Computed values

Within r²SCAN+rVV10, graphite (C) [P63/mmc] (+1% biaxial strain in the (0001) plane, other dimensions held) is found to have an energy relative to the unstrained structure of 6.669 meV per atom and a mean biaxial stress (tension positive) of 12.35 GPa. hexagonal niobium diboride (-2% uniaxial strain along [11-20]) was studied in PET-MAD-S 1.6 (machine-learned potential), where its energy relative to the unstrained structure equals 4.517 meV per atom and its uniaxial tensile stress (negative in compression) equals -7.689 GPa. hcp Li [P63/mmc] (+3% uniaxial strain along [0001], other dimensions held) was studied in revPBE+D3(BJ) (remark: doubtful: the k-mesh, or the interpolation on it, may be too coarse), where its energy relative to the unstrained structure equals 1.498 meV per atom and its uniaxial tensile stress (negative in compression) equals 1.251 GPa. cesium auride (CsAu) [#221] (-3.6% uniaxial strain along [001]) was studied in MACE-MPA-0 (machine-learned potential), where its energy relative to the unstrained structure equals 2.836 meV per atom and its uniaxial tensile stress (negative in compression) equals -0.608 GPa. rock-salt BaSe [Fm-3m] (-0.75% biaxial strain in the (001) plane) was studied in PET-MAD-S 1.6+D3(BJ) (machine-learned potential), where its energy relative to the unstrained structure equals 1.304 meV per atom and its mean biaxial stress (tension positive) equals -0.808 GPa. NaNO2 [Imm2] (+1% biaxial strain in the (010) plane) was studied in MACE-MPA-0 (machine-learned potential), where its energy relative to the unstrained structure equals 0.355 meV per atom and its mean biaxial stress (tension positive) equals 0.389 GPa. Within GFN1-xTB (tight binding), AlB3N4 [P-43m] (+2.25% shear strain between [110] and [001]) is found to have an energy relative to the unstrained structure of 2.458 meV per atom and a tangential stress of 4.836 GPa. rock-salt lead telluride [#225] (+0.75% biaxial strain in the (001) plane) was studied in PET-OMat-S (machine-learned potential), where its energy relative to the unstrained structure equals 1.217 meV per atom and its mean biaxial stress (tension positive) equals 0.719 GPa.